Computed values

[r2SCAN] Heusler Co2FeSn [Fm-3m], (331) surface: work function φ = 4.29 eV
[PBEsol] rhombohedral palladium telluride (Pd12Te) [R-3], (11-20) surface: work function φ = 4.87 eV
[r2SCAN] β-Nb2C [P-31m], (21-31) surface: work function φ = 3.70 eV
[r2SCAN] Ni3Si [Pm-3m], (211) surface, no spin: work function φ = 4.80 eV
[r2SCAN+rVV10] tetragonal dizirconium silicide [I4/mcm], (312) surface: work function φ = 3.77 eV
[r2SCAN+rVV10] monoclinic Ta6Nb5 intermetallic [C2/m], (10-1) surface: work function φ = 4.40 eV
[r2SCAN+rVV10] monoclinic BaCu2Sn2 intermetallic [C2/m], (71-1) surface: work function φ = 3.35 eV
[r2SCAN] hexagonal DyAuIn intermetallic [P-62m], (30-32) surface: work function φ = 3.75 eV
[r2SCAN+rVV10] CaLa2Sb2 [P4/mbm], (310) surface: work function φ = 3.35 eV
[r2SCAN] orthorhombic Mn3Sn2 intermetallic [Pnma], (102) surface: work function φ = 4.39 eV
[r2SCAN] trigonal La3As2Te [P-3m1], (10-13) surface: work function φ = 3.12 eV
[r2SCAN] monoclinic magnesium platinum silicide (Mg2PtSi2) [C2/m], (20-1) surface: work function φ = 3.48 eV
[r2SCAN+rVV10] rhombohedral Ta8Ir intermetallic [R-3], (21-31) surface: work function φ = 3.89 eV
[r2SCAN] hexagonal ScHf intermetallic [P-6m2], (11-22) surface: work function φ = 3.36 eV
[r2SCAN] Cr4AlB6 [Cmmm], (081) surface: work function φ = 4.90 eV
[r2SCAN] monoclinic LiCaZn intermetallic [C2/m], (20-1) surface: work function φ = 2.79 eV